Simulation summary

| Crystal | Symmetry | System | Functional | Remark | Result |
|---|---|---|---|---|---|
| Ca2AuGe2 | C2/m | Sr on the Ca site (Sr_{Ca}) (11-fold site), 1/12 substitution | WC | - | density of states within about 0.4 eV of the Fermi level 0.301 states/eV per atom |
| Ba3SrTiCoO8 | Amm2 | - | DFT-PBEsol | - | magnetic moment 0.07 μB per atom |
| Sr2CaYMg8Pt4 | Cm | - | optPBE-vdW | doubtful: it includes the strain energy of another functional's geometry | formation energy -0.68 eV per atom |
| Ti5Mo3 | Pmm2 | - | DFT-r2SCAN | - | density of states within about 0.4 eV of the Fermi level 1.342 states/eV per atom |
| Be2Zr (11-20) | P6/mmm | film thickness 9.5 Å | DFT-PBEsol | - | surface energy 2.56 J/m² |
| BaNi3Ge2 | P6_3/mmc | neutral Ge on the Ni site (Ge_{Ni}) (12-fold site), pure-element reservoirs, 36-atom supercell | DFT-HSE06 | doubtful: it includes the strain energy of another functional's geometry | formation energy 0.14 eV |
| Ti6VCrMn8 | I4/mmm | - | PET-OMat-S (machine-learned potential) | - | transverse speed of sound in a polycrystal 3.207 km/s; elastic Debye temperature 456.3 K |
| HfTiPd4O12 | C2/m | - | SG4 | - | energy of mixing from TiPd2O6 and HfPd2O6 in the P-31m structure 7.954 meV/atom |
| TiMnO4 | P21/c | S substituting for O (next to 1 Mn and 2 Ti), 1 in 24 | DFT-HSE06 | - | calculated widest gap near the Fermi level 1.121 eV; calculated gap between filled and empty levels 1.121 eV; net spin moment of the cell 0.000 μB; largest spin moment on one atom 2.733 μB |
| tungsten diphosphide | Cmc2_1 | - | DFT-r2SCAN | - | density of states within about 0.2 eV of the Fermi level 0.168 states/eV per atom |
| Cr12Sn3Si | Fm-3 | - | DFT-HSE06 | - | formation energy 0.97 eV per atom |
| CaMgIn | I4/mmm | Cd on the Mg site (Cd_{Mg}), 1/10 substitution | DFT-PBEsol | - | density of states within about 0.4 eV of the Fermi level 0.656 states/eV per atom |
| Mg4STe3 | Pmn21 | Cl substituting for S, 1 in 4 | DFT-r2SCAN | - | calculated widest gap near the Fermi level 2.897 eV; calculated gap between filled and empty levels 0.000 eV |
| B2 PdAl | - | - | DFT (LDA) | - | density of states within about 0.4 eV of the Fermi level 0.323 states/eV per atom |
| CsKRb2Ca4As4 | I4mm | - | DD-RSH-CAM | - | median energy of the optical transitions 4.724 eV |
| yttrium monoxide (11-20) | R-3m | film thickness 10.7 Å | HISS+SOC | - | calculated band gap 0.00 eV |